Task: estimate the DFT-PBEsol result for the (100) surface of VWMoSi₆ in Fmm2 (slab thickness = 4.5 Å).
Answer: D(E) averaged from about 0.2 eV below to about 0.2 eV above EF 0.681 states/eV per atom

Q: What does DFT-PBE give for the (11-20) surface of NiZnSe2 in R-3m (3.6 Å film)?
A: The D(E) averaged from about 0.2 eV below to about 0.2 eV above EF is 1.186 states/eV per atom.

Task: estimate the DFT-PBE result for the (112̄0) surface of CoNiAs₂ in P3̄m1 (slab thickness = 5.4 Å).
Answer: D(E) averaged from about 0.2 eV below to about 0.2 eV above EF 0.792 states/eV per atom

Q: What does DFT-PBE give for a (101̄0) slab of SnCu (roughly 7 Å in thickness, outermost Sn sites occupied by Au) (remark: doubtful)?
A: The D(E) averaged from about 0.2 eV below to about 0.2 eV above EF is 0.403 states/eV per atom.

Q: What does rVV10 give for PbSnSe₂Te in R3m?
A: The D(E) averaged from about 0.2 eV below to about 0.2 eV above EF is 0.387 states/eV per atom.

Task: estimate the DFT-PBEsol result for the (100) surface of Ti2IrNiSi2 in Pmn21 (5.6 Å film).
Answer: D(E) averaged from about 0.2 eV below to about 0.2 eV above EF 1.050 states/eV per atom

Q: What does DFT-PBE give for a sheet of CdI2-type FeBr2 in P-3m1 (1 layer)?
A: The D(E) averaged from about 0.2 eV below to about 0.2 eV above EF is 1.053 states/eV per atom, the degree of spin polarisation around EF is -100 % and the max. atomic spin moment ms is 3.365 μB.

Task: estimate the DFT-PBE result for the (112̄0) surface of ordered W₀.₅Mo₀.₅N in P3m1 (slab thickness = 4.4 Å).
Answer: D(E) averaged from about 0.2 eV below to about 0.2 eV above EF 0.475 states/eV per atom

Task: estimate the DFT (LDA) result for the (111) surface of cobalt (Co) in Fm3̄m (slab thickness = 10.1 Å).
Answer: D(E) averaged from about 0.2 eV below to about 0.2 eV above EF 1.205 states/eV per atom, degree of spin polarisation around EF -72.39 % and max. atomic spin moment ms 1.724 μB

Q: What does DFT (LDA) give for the (110) surface of beta-brass (CuZn) in Pm-3m (8.4 Å film) (remark: doubtful)?
A: The D(E) averaged from about 0.2 eV below to about 0.2 eV above EF is 0.347 states/eV per atom.

Q: What does DFT-r2SCAN give for the (101̄0) surface of YRe₂ in P6₃/mmc (slab thickness = 9.4 Å)?
A: The D(E) averaged from about 0.2 eV below to about 0.2 eV above EF is 0.581 states/eV per atom.

Task: estimate the DFT-PBEsol result for the (112̄0) surface of NbSbF in R3m (slab thickness = 4.6 Å).
Answer: D(E) averaged from about 0.2 eV below to about 0.2 eV above EF 0.369 states/eV per atom

Task: estimate the DFT-PBE result for the (001) surface of Ta₄N₅ in I4/m (slab thickness = 4.3 Å) (remark: doubtful).
Answer: D(E) averaged from about 0.2 eV below to about 0.2 eV above EF 0.139 states/eV per atom

Q: What does optB88-vdW give for a 2D sheet of In₂GaSe₄ in P3m1 (1L)?
A: The D(E) averaged from about 0.2 eV below to about 0.2 eV above EF is 0.434 states/eV per atom.

Task: estimate the DFT-PBE result for the (0001) surface of gray antimony (Sb) (slab thickness = 18.4 Å).
Answer: D(E) averaged from about 0.2 eV below to about 0.2 eV above EF 0.099 states/eV per atom

Q: What does DFT-PBEsol give for the (111) surface of W₃Ag in Pm3̄m (slab thickness = 6.9 Å)?
A: The D(E) averaged from about 0.2 eV below to about 0.2 eV above EF is 1.275 states/eV per atom.

Q: What does DFT-PBE give for Ni₃Sn in P6₃/mmc (remark: doubtful)?
A: The D(E) averaged from about 0.2 eV below to about 0.2 eV above EF is 0.631 states/eV per atom.

Q: What does DFT (LDA) give for a (101̄0) slab of nickel(II) telluride (NiTe) (roughly 14 Å in thickness, outermost Te sites occupied by Se)?
A: The D(E) averaged from about 0.2 eV below to about 0.2 eV above EF is 0.648 states/eV per atom.

Q: What does DFT-PBE give for the (11-20) surface of TiTaCN in R3m (4.6 Å film) (remark: doubtful)?
A: The D(E) averaged from about 0.2 eV below to about 0.2 eV above EF is 0.462 states/eV per atom.

Task: estimate the BLYP result for the (100) surface of MnCoSi in Pnma (11.2 Å film).
Answer: D(E) averaged from about 0.2 eV below to about 0.2 eV above EF 0.693 states/eV per atom, degree of spin polarisation around EF -15.88 % and max. atomic spin moment ms 3.508 μB

Q: What does optB88-vdW give for the (100) surface of MnP-type CrP in Pnma (10.6 Å film) (remark: doubtful)?
A: The D(E) averaged from about 0.2 eV below to about 0.2 eV above EF is 0.939 states/eV per atom.

Q: What does DFT-PBE give for the (111) surface of L12 Fe3Pt in Pm-3m (6.5 Å film)?
A: The D(E) averaged from about 0.2 eV below to about 0.2 eV above EF is 1.266 states/eV per atom, the degree of spin polarisation around EF is -78.26 % and the max. atomic spin moment ms is 2.951 μB.

Task: estimate the DFT-r2SCAN result for Na in Pm-3n.
Answer: D(E) averaged from about 0.2 eV below to about 0.2 eV above EF 0.451 states/eV per atom

Task: estimate the DFT (LDA) result for TiMoSi₂ in P6̄m2.
Answer: D(E) averaged from about 0.2 eV below to about 0.2 eV above EF 0.515 states/eV per atom and mean magnitude of the group velocity on the Fermi surface 4.136 10⁵ m/s

Q: What does DFT-r2SCAN give for the (100) surface of BaPtSi₃ in I4mm (slab thickness = 6.6 Å) (remark: doubtful)?
A: The D(E) averaged from about 0.2 eV below to about 0.2 eV above EF is 0.458 states/eV per atom.

Task: estimate the DFT-r2SCAN result for the (010) surface of MoGeO₄ in Cmmm (slab thickness = 13.4 Å) (remark: not the ground state).
Answer: D(E) averaged from about 0.2 eV below to about 0.2 eV above EF 0.235 states/eV per atom, degree of spin polarisation around EF 78.09 % and max. atomic spin moment ms 1.361 μB

Task: estimate the DFT-PBEsol result for the (110) surface of ruthenium (Ru) in Fm3̄m (slab thickness = 5.4 Å).
Answer: D(E) averaged from about 0.2 eV below to about 0.2 eV above EF 1.439 states/eV per atom

Q: What does DFT-PBE give for the (110) surface of B1 hafnium carbide (slab thickness = 11.5 Å)?
A: The D(E) averaged from about 0.2 eV below to about 0.2 eV above EF is 0.358 states/eV per atom.

Task: estimate the DFT (LDA) result for the (11-20) surface of Hf3TiC4 in R-3m (6.4 Å film).
Answer: D(E) averaged from about 0.2 eV below to about 0.2 eV above EF 0.252 states/eV per atom

Task: estimate the DFT-r2SCAN result for the (101̄0) surface of indium (In) in P6₃/mmc (slab thickness = 11.4 Å).
Answer: D(E) averaged from about 0.2 eV below to about 0.2 eV above EF 0.462 states/eV per atom

Q: What does DFT (LDA) give for the (112̄0) surface of dinickel germanide (Ni₂Ge) in P6₃/mmc (slab thickness = 7.9 Å)?
A: The D(E) averaged from about 0.2 eV below to about 0.2 eV above EF is 0.670 states/eV per atom.

Q: What does DFT-r2SCAN give for the (112̄0) surface of titanium aluminide (TiAl) in P6̄m2 (slab thickness = 8.5 Å)?
A: The D(E) averaged from about 0.2 eV below to about 0.2 eV above EF is 0.760 states/eV per atom.